First-principles data

Calculations on Sn on Hf's site next to W on Hf's site in monoclinic HfO2 (P21/c) (charge -1, spin 1/2, about C1 symmetry, nucleus: Hf with 7 O at 2.05 to 2.24 Å, 3.4 Å from the atom with the most spin) with HSE06 hybrid DFT (remark: hardly checked against measurements for such a metal; this charge is never the stable one; may be spin-contaminated; the isotropic part lacks core polarization) yield an A_iso(¹⁷⁷Hf) of 15.8 MHz and an axial part (A∥ − A_iso)/2 of the ¹⁷⁷Hf hyperfine tensor of 0.49 MHz.